compound, case, method, remark, transition-state energy (relative to the separated reactants) [eV], activation barrier (from the adsorbed state) [eV], reaction energy (from the separated reactants to the adsorbed products) [eV]
amorphous SiO2 with 4.1 OH per nm², "reaction O-H* + Ru(dmbd)(CO)3 → O-Ru(CO)3(dmbd·H)* (Ru(dmbd)(CO)3 = tricarbonyl(2,3-dimethylbutadiene)ruthenium) at a full inhibitor layer of bis(dimethylamino)dimethylsilane (bound by SiMe2(NMe2)2 + H* → SiC4H12N* + C2H7N; 2.1 per nm²), less one molecule per cell,, 1.45 nm² cell", r²SCAN+rVV10, not checked against measurements; one patch of a glass that a learned potential made; the reference layer relaxed to a lower form; the slab has a lower form, 1.43, 2.07, -0.28